Simulation summary

| crystal | space group | method | result |
|---|---|---|---|
| CaCuSeF | P4/nmm, #129 | r2SCAN | mean electron mass 0.31 m_e |
| GeBr2F10 | P21/c, #14 | r²SCAN+rVV10 | quadrupole coupling size (Br) 1179 MHz; highest NQR line (Br) 591 MHz |
| TlPdF6 | P-1, #2 | r2SCAN | energy of formation -1.70 eV/atom |
| Ca2CuNiN2 | Pmmm, #47 | r2SCAN | elastic constant (C11) 333 GPa; elastic constant (C12) 48.6 GPa; elastic constant (C13) 48.1 GPa; elastic constant (C22) 252 GPa; elastic constant (C23) 56.2 GPa; elastic constant (C33) 145 GPa |
| CaLa6Mg2 | C2/m | r2SCAN | volume 35.5 Å³/atom |
| RhGeTe | P21/c, #14 | r2SCAN | volume 20.1 Å³/atom |
| NiPtGeO6 | P-31c, #163 | r²SCAN+U | theoretical whole band gap of the insulating spin 3.17 eV |
| Mg3RuO6 | R-3, #148 | r2SCAN | states at the Fermi level per eV per atom of its element (Ru 4d) 1.15; states at the Fermi level per eV per atom of its element (O 2p) 0.31 |
| NbCo10B3 | Fm-3m, #225 | r2SCAN | nearest neighbours (Co–B) 2.06 Å; nearest neighbours (Nb–Co) 2.41 Å |
| SrCaZnAl | F-43m, #216 | r2SCAN | interband ε2 (3 eV) 5.3; interband ε2 (5 eV) 4.7 |
| CaYZn | I4mm, #107 | r2SCAN | states at the Fermi level per eV per atom of its element (Ca 3d) 0.48; states at the Fermi level per eV per atom of its element (Y 4d) 1.32; states at the Fermi level per eV per atom of its element (Zn 3d) 0.015 |
| LaAuSi3 | I4mm, #107 | r2SCAN | resistivity times mean free path along worst axis 33.0 ×10⁻¹⁶ Ω m² |